Calculated properties

When the CoPS (010) surface (Pmn2_1) (slab thickness = 8.7 Å) is calculated with DFT (PBEsol), the calculated band gap is 0.00 eV. In the lab, bulk CoPS (pyrite-type derivative, tetragonal) shows a band gap of 0.4 eV (298 K).

We ran rVV10 on NiCuS4 (C2/c) and found that its density of states within about 0.4 eV of the Fermi level is 0.546 states/eV per atom, its shear modulus (Hill average) is 21.80 GPa, its Young's modulus (Hill average) is 55.06 GPa and its Poisson's ratio (Hill average) is 0.263.